DFT results

compound; symmetry; system; method; average outward breathing displacement of the defect's nearest neighbours [Å]; largest displacement of a host atom [Å]
Mg6ZnO7; C2/m; neutral Mg vacancy (site 3 of 3), 42-atom cell; GGA-PBEsol; 0.141; 0.188
WSeTe; P-6m2; neutral Te-on-Se antisite (site 1 of 2), 36-atom cell; rev-vdW-DF2; 0.097; 0.098
B4AlNSb4; Cm; neutral Al-on-B antisite (site 3 of 4), 30-atom cell; r²SCAN; 0.232; 0.255
K3TaSb2O9; P-3m1; neutral antimony vacancy, supercell of 30 atoms; LDA; 0.069; 0.139
AlP; Imm2; neutral antisite phosphorus on the aluminum sublattice, -1% biaxial strain in the (110) plane, 32-atom supercell; GGA-PBEsol; 0.003; 0.062
half-Heusler LiZnP; -; neutral lithium vacancy, supercell of 24 atoms; r²SCAN; -0.014; 0.061
Cr3Fe3Ge2; P-6m2; neutral germanium vacancy (site 1 of 2), supercell of 24 atoms; GGA-PBE; -0.051; 0.063
CaMgO4; P21/c; neutral calcium vacancy, supercell of 24 atoms; GGA-PBEsol; 0.307; 0.426